Computed values

With the Wannier-Mott model (on r2SCAN's masses and permittivity), we obtain for Rb3SbAs6 (space group #146) an Eb (Wannier-Mott) of 0.197 eV and a Wannier-Mott exciton radius of 7.9 Å.